Calculated properties

[r2SCAN+rVV10] SrAg2SnSe2S2 (C2), at 300 K: lattice thermal conductivity within one 100 nm grain (a) = 0.41 W/(m K), lattice thermal conductivity within one 100 nm grain (b) = 0.56 W/(m K), lattice thermal conductivity within one 100 nm grain (c) = 0.41 W/(m K)